Simulation summary

Q: What does PBEsol give for Cu2CdSn (P-6m2)?
A: The DOS near E_F (about ±0.2 eV) is 0.467 states/eV per atom and the avg. Fermi velocity v_F is 9.486 10⁵ m/s.